DFT results

NaAgTlPO4 (space group I-4) / r2SCAN / calculated direct gap Eg,dir: 3.157 eV
TaSnSi4CGe5 (space group R3) / MACE-MPA-0 (machine-learned potential) (remark: without LO-TO splitting) / maximum zone-center phonon frequency (no LO-TO splitting): 694 cm-1
Pt7Al (space group Fm-3m) / WC / density of states within about 0.2 eV of the Fermi energy: 1.187 states/eV per atom
copper(I) cyanide (space group R3m) / rev-vdW-DF2 / average electron effective mass: 0.57 m₀
CuTiN2 (space group Pnma) / PET-OMat-S (machine-learned potential) / frequency of the lowest Γ-point optical mode (negative values denote imaginary frequencies): 41.58 cm-1
Cs2LiCrH6 (space group P-3m1), AFM stacking of FM (0001) layers / revTPSS / total magnetic moment per atom: 0.00 μB/atom
LaNbVSi2C (space group P4/mmm), 10 GPa / MACE-MPA-0 (machine-learned potential) / volume per atom: 15.8 Å3/atom
HfRhPb (space group Pnma), under uniaxial strain of -0.75% in the [100] direction / r2SCAN / distance from hafnium to the furthest atom in its first coordination sphere: 3.528 Å / mean transverse strain ε_trans: 0.207 %
Y2S2Te (space group P-3m1) / r²SCANh / calculated direct gap Eg,dir: 2.964 eV
Sc3SnN2 (space group P63/mmc) / SevenNet-l3i5 (machine-learned potential) (remark: without LO-TO splitting) / maximum zone-center phonon frequency (no LO-TO splitting): 516 cm-1
KH2PO3S (space group Cm), biaxially strained by +2% in the (001) plane / HSE06@PBE / calculated direct gap Eg,dir: 5.922 eV
aluminum nitride / HISS / calculated band-gap energy: 6.77 eV; vs lab value: band gap 6.2 eV (adamantine, 300 K)
SrMg2Ir4Si4 (space group I-42m), 5 GPa / r2SCAN / density of states within about 0.4 eV of the Fermi energy: 0.361 states/eV per atom
SnRe2S5Te (space group P3m1) / rMS-RPBEl / density of states within about 0.2 eV of the Fermi energy: 0.594 states/eV per atom
barium chromate (space group I41/a) / mTASK / average electron effective mass: 3.76 m₀
SnMo3Se3Te5 (space group P3m1) / rev-vdW-DF2 / density ρ: 7.205 g/cm³ / average nearest-neighbour interatomic distance: 2.777 Å / lattice parameter a: 3.424 Å / length of lattice vector c: 29.09 Å / average Sn-site bond length (6 nearest neighbors): 3.278 Å
ordered K2CuAs0.5Sb0.5 (space group Amm2), under uniaxial strain of -1% in the [100] direction / revTPSS / average electron effective mass: 0.38 m₀
C22H12Se4 (space group P-1), on the lattice of C22H12S4 / r²SCAN+rVV10 / calculated direct gap Eg,dir: 1.665 eV
ordered Cd0.5Hg0.5Se0.5Te0.5 (space group P3m1) / r2SCAN / volume per atom: 32.3 Å3/atom
CaHOBr (space group P63mc) / PBEsol / Debye temperature from elastic constants: 314.6 K
Cd7ZnS7Se (space group R3m) / SevenNet-l3i5 (machine-learned potential) / C44: 13.55 GPa / Poisson's ratio νH in the Hill approximation: 0.366 / polycrystalline P-wave velocity: 4.012 km s⁻¹ / transverse sound velocity vt of the polycrystalline aggregate: 1.844 km s⁻¹ / Debye temperature from elastic constants: 209.1 K
Ba4Pt2AuZn (space group P-6m2), +2.4% biaxial strain in the (11-20) plane / PBEsol / volume per atom: 38.3 Å3/atom
BeCdO2 (space group I-42d) / PBEsol / bulk modulus: 150 GPa
ordered Ca3Al0.5Ga0.5O (space group Fm-3m) / PBEsol / calculated band-gap energy: 0.00 eV